Crystal; Symmetry; Case; experiment; Functional; Remark; Formation energy per atom [eV per atom]
Cs₂HfVBr₆; P-3m1, trigonal; -; -; DFT-PBEsol; -; -1.4
GeSSe; C2, monoclinic; C2-ordered; -; DFT-PBE; doubtful: it includes the strain energy of another functional's geometry; -0.3
SrMn₂Al₂O₇; C2/c, monoclinic; -; -; PBE+U; -; -2.7
La₂ScAlO₆; R-3, rhombohedral; -; -; SevenNet-l3i5+D3(BJ) (machine-learned potential); -; -3.5
MnS2; Pnnm; -; MnS2 (Pa-3): formation enthalpy = -224 kJ/mol (298 K); DFT (LDA); "not the ground state; doubtful: it includes the strain energy of another functional's geometry"; -0.9
In₂Ga₄ScAlSe₁₂; P1, triclinic; -; -; DFT-PBEsol; -; -0.6
Li2FeHfF8; I-4; -; -; PBE+U; -; -3.5
Al₃B₃N₅P; P-6m2, hexagonal; -; -; rev-vdW-DF2; -; -0.4
Y2ScInN4; R3m; -; -; PET-OMat-S (machine-learned potential); -; -1.3
RbCuTiN2; P-4m2; -; -; PET-OMat-S (machine-learned potential); -; -0.6
HgMgSeTe; R3m, rhombohedral; -; -; PET-MAD-S 1.6 (machine-learned potential); -; -0.8
Mo₃ReS₅Se₃; P3m1, trigonal; -; -; optB88-vdW; doubtful: it includes the strain energy of another functional's geometry; -0.8
SrHgPBr; Pmm2; -; -; MACE-MPA-0+D3(BJ) (machine-learned potential); -; -1.0
infinite-layer SrCuO₂; P4/mmm, tetragonal; -; -; AM05; -; -1.8
KNbO₂S; P4mm, tetragonal; -; -; PW91; doubtful: it includes the strain energy of another functional's geometry; -2.0
BSb; P63mc; -; -; PET-OMat-S (machine-learned potential); -; 0.4
Lu₂C₂O₇; C2/m, monoclinic; -; -; SevenNet-l3i5 (machine-learned potential); -; -2.2
Ga₂AlNAs₂; P3m1, trigonal; -; -; DFT-PBEsol; -; -0.3
BaSrNb₂O₆; P4/mmm, tetragonal; -; -; MACE-MPA-0 (machine-learned potential); -; -2.9
K₄BiPO₅; Amm2, orthorhombic; -; -; DFT-PBE; -; -1.5
YScSi₂O₇; C2/m, monoclinic; ordering with C2 symmetry, 67% of pairs unlike; -; DFT-r2SCAN; -; -3.5
GeSi₂O₆; C222, orthorhombic; -; -; DFT (LDA); -; -2.7
SnPbTe2; Pmn21; -; -; SevenNet-0 (machine-learned potential); doubtful: it includes the strain energy of another functional's geometry; -0.4
AuBiS₂; P3m1, trigonal; -; -; SCAN; doubtful: it includes the strain energy of another functional's geometry; 0.1
Na6SnWO8; P2; -; -; DFT-r2SCAN; doubtful: it includes the strain energy of another functional's geometry; -2.0
CdZnS2; R3m; -; -; PET-MAD-S 1.6 (machine-learned potential); -; -0.9
titanium digermanide; Immm, orthorhombic; -; -; DFT-r2SCAN; -; -0.2
Ge₅Si₃; P3m1, trigonal; -; -; MACE-MPA-0 (machine-learned potential); -; 0.0
MgZn2Se3; P3m1; -; -; DFT-PBE; -; -0.9
boron phosphide; P-6m2, hexagonal; -; BP (cubic, F-43m): formation enthalpy = -115.5 kJ/mol, or -0.5985 eV/atom (298 K); WC; -; 0.8
zirconium silicate; P2₁2₁2, orthorhombic; -; ZrSiO4 (phase not stated): formation enthalpy = -2033.4 kJ/mol (298 K); MS2; doubtful: it includes the strain energy of another functional's geometry; -3.0
Co₂NiSn; Fm-3m, cubic; -; -; MACE-MPA-0 (machine-learned potential); -; 0.1